Q: What does vdW-DF2 give for LiLuAg2P2 (P-3m1) (on the lattice of LiLaAg2P2) (remark: doubtful: the gap is so narrow that the bands may be crossed or inverted)?
A: The computed smallest direct gap is 0.185 eV.

Q: What does DSH give for B₄PAsSb₂ (R3m, rhombohedral) (-0.5% uniaxial strain along [11-20])?
A: The computed smallest direct gap is 1.998 eV.